DFT results

Formula & Case & Theory & Remark & Adsorption energy of H2O on a metal or metalloid ion less that of NH3 [eV] \\
\hline
orthorhombic SmVO$_{3}$ & (100) surface plane & r²SCAN+U & with the H2O and NH3 split & -0.48 \\
pyrochlore Y$_{2}$Mn$_{2}$O$_{7}$ & (211) surface plane & r²SCAN & with the H2O and NH3 split & -0.85 \\